## trigonal Ti$_{2}$HfBa$_{3}$O$_{9}$ in P-3m1, no. 164
DFT (r2SCAN) results
density: 6.90 g/cm³
energy above competing phases: 8 meV/atom
cohesive energy: 6.64 eV/atom

## monoclinic PtKAsS$_{2}$ in P2$_{1}$, no. 4
rev-vdW-DF2 results
formation energy: -0.7 eV/atom

## orthorhombic LaSbS$_{3}$ in Pna2$_{1}$, no. 33
hybrid DFT (HSE06) results
theoretical band gap: 1.9 eV

## tetragonal W$_{8}$Ta in I4/mmm, no. 139
DFT (r2SCAN) results
formation energy: -0.1 eV/atom

## cubic barium zirconate
DFT (r2SCAN) results
bulk modulus: 163 GPa

## NaCr4Rh(CO)20(C2HNF2)3(CN)F2 in P1
r2SCAN+rVV10 results
density: 2.23 g/cm³
cohesive energy: 5.43 eV/atom

## 3C-SiC in F-43m, start: r²SCAN, carriers: holes
G0W0 from r2SCAN, with spin-orbit coupling where it matters, at 300 K results
density-of-states mass of the holes by G0W0: 2.66 mₑ

## tetragonal zinc silicon arsenide (ZnSiAs$_{2}$) in P-4m2, no. 115
DFT (r2SCAN) results
bulk modulus: 77 GPa